Crystal & Symmetry & Case & Functional & Remark & Result \\
\hline
BCl3 adsorbed on Ru(0001), with a quarter layer of O in hcp hollows (2×2) & - & coverage 0.99 per nm², intact & r2SCAN+rVV10 & at best metastable, as a reacted form is lower in r2SCAN+rVV10 & shortest adsorbate–surface Cl–Ru distance 2.52 Å; shortest adsorbate–surface B–Ru distance 2.17 Å; largest B-Cl bond length change, adsorbed minus free molecule 0.247 Å \\
α-cristobalite SiO2(101) with 4.9 single silanols per nm² & - & band of the rock of CH3 bonded to Si (the lower in wavenumber of 2 such; one mode per cell) at the reacting site after the step O-H* + SiMe2(NMe2)2 → O-SiMe2(NMe2)* + HNMe2, 1.6 nm² cell & DFT (PBEsol) & such values missed their lab check in r2SCAN+rVV10; the product may have lower forms & harmonic wavenumber 712 cm⁻¹ \\
the gas-phase dissociative ionization e⁻ + Si(OH)(OMe)3 → Si(OMe)3⁺ + OH + 2 e⁻ & - & - & r2SCAN-D4//ωB97X-D3(BJ) & not checked against measurements & E_th (thermochemical, 0 K) 11.84 eV \\
gaseous NbCl3 & - & - & PBE0-D3(BJ) & - & permanent electric dipole moment 0.95 D; HOMO energy level -6.39 eV; calculated E_LUMO − E_HOMO 2.85 eV; zero-point vibration energy 8.4 kJ/mol; standard absolute entropy, 298 K 355 J/(mol K) \\
amorphous Ga-Zn mixed oxide with a molar Ga-to-Zn ratio of 1:5 & - & O atom (neighbours Zn at 1.84 Å (which has 3 O), Zn at 1.89 Å (4 O), Zn at 1.94 Å (4 O); 2.89 Å from the defect) at an O vacancy (charge 0; the missing O was bonded to 1 Ga and 2 Zn; nearest metals Ga at 1.6 Å, Zn at 1.7 Å, Zn at 2.4 Å, Zn at 2.8 Å and Zn at 2.8 Å) & HSE06 on r2SCAN geometries & such values missed their lab check; a learned potential made the glass & electric quadrupole coupling constant C_Q of the O-17 nucleus 4.26 MHz; EFG tensor asymmetry 0.36 \\
Ru₂Si & Pnma & Nᵢ & r2SCAN meta-GGA & - & Ω_rel (supercell size: 192 sites) 7.9 Å3; nearest defect atom–Si distance 1.72 Å; Bader net charge of the nitrogen atom forming the defect -1.55 e \\
a-InGaZnO (In:Ga:Zn = 4:2:3) with one O atom replaced by N & - & at an O site originally bonded to Ga at 1.85 Å, In at 2.09 Å, In at 2.14 Å & DD-PBE0 & a learned potential made the glass; not checked against measurements, and a related check on crystals missed; one site in one model; includes a lasting rearrangement of the glass & (+/-) transition level below the conduction band 1.13 eV; (+/-) transition level above the valence band 1.94 eV \\
gas-phase dissociative electron attachment e⁻ + nBuSH → CH3CH2CH2CHSH⁻ + H & - & parent molecule: 1-butanethiol & ωB97M-V//ωB97X-D3(BJ) & not checked against measurements & E_th (thermochemical, 0 K) 3.35 eV \\
transition state of the gas-phase silylation InCp + SiH4 → In(SiH3) + CpH & - & singlet path & ωB97X-D3(BJ) & - & unsigned imaginary frequency ν_i 1445 cm⁻¹; Hirshfeld fragment charge (first reactant) 0.12 e \\
H-transfer step from adsorbed CH₃CHO to the Ir(211) surface, CH₃CHO* → CH₃CO* + H* & - & - & r2SCAN+rVV10//rev-vdW-DF2 & the same calculation in rev-vdW-DF2 missed its lab check & intrinsic activation energy of the surface step, from the adsorbed reactant 0.00 eV; E_TS relative to the gas-phase reactant -1.92 eV \\
the aqueous oxidation of the Ge-Si bond of Ge(SiH3)(OH)2-SiH3 (a cluster model of SiGe) by H2O2 with HCl & - & 3 further explicit waters, etchant at 1 mol/L, its parts already together, an alternative to the lowest path found, multistep oxidation & LC-ωPBE-D3(BJ)/SMD//B3LYP-D4 & this method missed its lab check; ωB97M-V's barriers for Ge and SiGe are far above those from measured etch rates & maximum Gibbs energy rise from the reactants or any minimum to a later transition state at 25 °C 112.6 kJ/mol \\
gaseous (CH3)2CHNCHN & - & - & ωB97M-V//ωB97X-D3(BJ) & not checked against measurements & adiabatic electron affinity 1.91 eV \\
gas-phase dissociation MgH(OH)⁺ (rearranged) → MgH⁺ + OH & - & - & ωB97M-V//ωB97X-D3(BJ) & not checked against measurements & fragmentation energy at 0 K 4.31 eV \\
Si-H oxidation of Si(OH)F₂-H by CH3COOOH(aq) & - & 3 further explicit waters, etchant at 1 mol/L, an alternative to the lowest path found, multistep oxidation & LC-ωPBE-D3(BJ)/SMD//B3LYP-D4 & this method missed its lab check & maximum Gibbs energy rise from the reactants or any minimum to a later transition state at 25 °C 102.4 kJ/mol \\
Ni & Fm3̄m & adsorbed atomic S on the (111) surface, unreconstructed, with the B step (close-packed, with a triangular microfacet), on the vicinal (332) surface with terraces 11.3 Å wide, one S per 7.3 Å of step & RPBE on rescaled PBEsol geometries & not checked against measurements & terrace-to-step segregation energy (lowest-energy site on each, positive for enrichment at steps) 0.24 eV; change in step formation energy per unit length when S moves from a terrace site to a step site -32 meV/Å; log₁₀ of the step/terrace Boltzmann population ratio per site at 25 °C (lowest-energy site of each, dilute limit) 4.0; log₁₀ of the step/terrace Boltzmann population ratio per site at 200 °C (lowest-energy site of each, dilute limit) 2.5; log₁₀ of the step/terrace Boltzmann population ratio per site at 400 °C (lowest-energy site of each, dilute limit) 1.8 \\
Ge & Fd3̄m & Ga on Ge's site at the extrinsic stacking fault on (111), charge 0, with its carrier, as in a heavily doped crystal & HSE06 on r2SCAN geometries (VASP) & not checked against measurements; the cell has little or no gap & segregation energy at the site closest to the fault plane (negative = bound) -0.018 eV; segregation energy at the lowest-energy site near the fault (negative = bound) -0.023 eV \\
pristine Mo(110) & - & bis(acetylacetonato)dioxomolybdenum adsorbed on a full inhibitor layer of aniline (bound by aniline → C6H6N* + ½ H2; 2.6 per nm²), 1.54 nm² cell, gas at 10 Pa & transition-state theory on r2SCAN+rVV10 & not checked against measurements; with estimated vibrations & log10 of the equilibrium fractional coverage by the intact molecule at 250 °C, ignoring reactions -4.2 \\
wurtzite-type Zn₀.₆₇Mg₀.₃₃O containing Ti at 2.08% of cation sites and charge-balancing cation vacancies at 2.08% of cation sites & - & stress-free, one quasi-random Zn30Mg16TiO48 cell & r2SCAN+rVV10 & - & effective coordination number of Zn 4.0; average bond length of Zn 1.968 Å; effective coordination number of Mg 4.0; average bond length of Mg 1.963 Å; effective coordination number of Ti 3.9; average bond length of Ti 1.837 Å \\
tetragonal ZrO₂ & - & Gd_Zr, with the pure elements as reservoirs & r2SCAN with HSE06 band edges & the guest's 4f shell is frozen; not checked against measurements & formation energy (E_F = E_g/2) 0.99 eV; energetically most favorable charge state, Fermi level halfway between VBM and CBM -1 e \\
isolated neutral Sc–Y diatomic system & - & lowest electronic state found & scalar-relativistic r2SCAN & - & highest occupied orbital eigenvalue ε_H at 1.2 Å -3.80 eV; highest occupied orbital eigenvalue ε_H at 1.3 Å -3.10 eV; highest occupied orbital eigenvalue ε_H at 1.4 Å -2.65 eV; highest occupied orbital eigenvalue ε_H at 1.5 Å -2.37 eV; highest occupied orbital eigenvalue ε_H at 1.6 Å -2.23 eV; highest occupied orbital eigenvalue ε_H at 1.8 Å -2.29 eV \\
wurtzite GaN & - & Ptᵢ, in its lowest form at each charge & r2SCAN meta-GGA & not checked against measurements & relaxation volume of the defect with charge +2, electron chemical potential at the VBM 23.7 Å3; relaxation volume at charge +2, Fermi level at the bottom of the conduction band 35.1 Å3; gradient of formation energy against tensile biaxial strain, (001) plane, charge +2, p-type limit (E_F at VBM) -451 meV/%; lowest slope of formation energy vs. tensile strain among defect orientations, uniaxial stress along [100], charge +2, Fermi level at the valence band maximum -155 meV/%; maximum strain derivative of the defect formation energy over orientations, uniaxial tension along [100], charge state +2, Fermi level at the VBM -147 meV/% \\
an isolated pair of neutral Kr and Re atoms & - & lowest electronic state found, spin-unrestricted & scalar-relativistic r2SCAN & - & expectation value of S² at a separation of 1.4 Å 3.77; expectation value of S² at a separation of 1.5 Å 3.77; expectation value of S² at a separation of 1.6 Å 3.77; expectation value of S² at a separation of 1.8 Å 3.78; expectation value of S² at a separation of 2 Å 8.78; expectation value of S² at a separation of 2.2 Å 8.78 \\
gas-phase dissociation Rh(acac)(C2H4)2⁺ → Rh(acac)(C2H4)⁺ + C2H4 & - & acac: acetylacetonato & ωB97M-V//ωB97X-D3(BJ) & not checked against measurements & fragmentation energy at 0 K 1.58 eV \\
reaction CH₂CHCH(a) → CH₂CHC(a) + H(a) on PtSi(011), Si termination, b < a < c axis convention & - & - & r2SCAN+rVV10//rev-vdW-DF2 & the same calculation in rev-vdW-DF2 missed its lab check & intrinsic activation energy of the surface step, from the adsorbed reactant 2.29 eV \\
non-crystalline In–Ga–Zn oxide with [In]:[Ga]:[Zn] = 1:1:2 & - & O atom (bonded to 2 Ga and 1 Zn; to 1 In and 2 Ga without the defect; 2.55 Å from the defect) at interstitial H (charge +1; as a hydroxyl; nearest metals In at 2.5 Å, In at 2.6 Å, Zn at 2.7 Å, In at 2.8 Å and Zn at 2.8 Å) & LAK on r2SCAN geometries & such values missed their lab check; a learned potential made the glass & electric quadrupole coupling constant C_Q of the O-17 nucleus -3.91 MHz \\
gas-phase dissociative ionization e⁻ + NMe3 → CH2NMe2⁺ + H + 2 e⁻ & - & parent molecule: trimethylamine & CCSD(T)//ωB97X-D3(BJ) & - & E_th (thermochemical, 0 K) 9.38 eV \\
F-terminated β-Ga₂O₃(010) (11.6 F/nm²) & - & ligand transfer F* + NbCl5 → Cl* + NbFCl4, which hands Cl to a top Ga atom (originally bonded to 3 F and 2 O), 1.37 nm² cell & ωB97M-V//r2SCAN+rVV10 & r2SCAN+rVV10 missed its lab check on barriers; a higher saddle may lie on the way; a lower path may exist; the ligand ends on another atom; the surface is metastable, as it has a lower form & maximum energy climb along the path through desorption, from any state to a later one 1.36 eV \\
layered hexagonal (held flat) GaN with B on 8.33% of the cation sites & - & clamped to the wurtzite phase's (0001) plane at +2% biaxial strain, one quasi-random Ga44B4N48 cell & r2SCAN+rVV10 & - & mean atomic charge of Ga from Bader analysis 1.69 e; mean atomic charge of B from Bader analysis 2.27 e; mean atomic charge of N from Bader analysis -1.74 e \\
Ni vacancy on Ni-terminated δ-Ni2Si(100) & - & ideal cut, lowest-energy termination & r2SCAN meta-GGA & not checked against measurements & effective formation energy at 300 °C relative to the stoichiometric bulk crystal 0.16 eV \\
4H-SiC & - & Cu_Si, on the hexagonal site of Si, net spin 2 μB at charge +1 and 3 μB at charge 0 & HSE06 hybrid DFT & the spin is unsure; such values missed their lab check & relaxation energy in charge state +1, from the equilibrium geometry of charge state 0 0.19 eV; mean number of phonons emitted (Huang–Rhys factor) on relaxing in charge state +1 from the charge 0 geometry 2.8; effective phonon energy ħΩ in charge state +1, along the +1/0 configuration coordinate 50 meV; relaxation energy in charge state 0, from the equilibrium geometry of charge state +1 0.20 eV; mean number of phonons emitted (Huang–Rhys factor) on relaxing in charge state 0 from the charge +1 geometry 2.9; effective phonon energy ħΩ in charge state 0, along the +1/0 configuration coordinate 54 meV \\
c-Si & - & vanadium interstitial, net spin 4 μB at charge +1 and 5 μB at charge 0 & DD-r2SCAN + one-dimensional multiphonon theory with HSE06 coupling & the spin is unsure; this level is far from its measurements; other routes probably dominate; such values missed their lab check badly, and real capture can be far faster & electron-capture cross section of the +1 charge state at 300 K, direct multiphonon process 2.9e-19 cm² \\
PdSbSe & P2₁3 & r2SCAN structure & HSE06 hybrid DFT & - & resistivity–mean free path product, constant-λ approximation 27.8 ×10⁻¹⁶ Ω m² \\